{"compound": "PdIBr", "space_group": "#31", "method": "a calculation of effective masses (r²SCAN on HSE06+D3's structure, without spin-orbit coupling)", "greater of the two carriers' density-of-states masses in r2SCAN [mₑ]": 7.26}